DFT results

When the reaction O-H* + HfCpCl3 → O-HfCl3* + CpH (HfCpCl3 = trichloro(cyclopentadienyl)hafnium) at a full inhibitor layer of aniline (bound by aniline + OH* → C6H6N* + H2O; 4.2 per nm²) on amorphous HfO2 with 6.7 OH per nm² (1.19 nm² cell) is calculated with ωB97M-V//r2SCAN+rVV10 (remark: not checked against measurements; a surface atom is drawn up, over an unknown barrier; from a constrained structure, not a true saddle; one patch of a glass that a learned potential made; the inhibitors move aside, over an unknown barrier), the energy of the transition state with respect to the separated reactants is 3.41 eV, the reaction barrier from the adsorbed state is 4.10 eV and the shift of the transition-state energy by the inhibitor, inhibited less uninhibited surface, each at its best site is 4.54 eV.
When the reaction Hf(NMe2)4 → C8H23HfN4* + H* (by C-H scission; Hf(NMe2)4 = tetrakis(dimethylamido)hafnium) at a full inhibitor layer of CF3C2H4SH (bound by CF3C2H4SH → C3H4SF3* + ½ H2; 5.7 per nm²), less one molecule per cell, on clean Ru(0001) surface (in-plane cell area 1.57 nm²) is calculated with rev-vdW-DF2//r2SCAN+rVV10 (remark: not checked against measurements; a product has no bond to the surface, and might desorb; the reference layer relaxed to a lower form), the reaction energy before product desorption, relative to the separated reactants is 0.34 eV.
We ran optB88-vdW//r2SCAN+rVV10 on the reaction MoO2Br2 → MoO2Br* + Br* on clean W(110) surface (in-plane cell area 1.13 nm²) (remark: not checked against measurements) and found that its reaction energy before product desorption, relative to the separated reactants is -5.06 eV.
When H2 adsorbed on a full inhibitor layer of diethyl sulfide (bound by Et2S → C2H5S* + C2H5*; 2.2 per nm²) on clean (100) surface of TiN (in-plane cell area 1.78 nm²) is calculated with r2SCAN+rVV10 (remark: this method missed its lab check on layers' densities and losses), the energy of molecular adsorption, with negative values meaning bound is -0.14 eV.